Calculated properties

Within Stillinger-Weber (force field), Cd8S3SeTe4 (space group No. 156) is found to have a lowest optical phonon at the zone centre (negative if imaginary) of 23.88 cm⁻¹.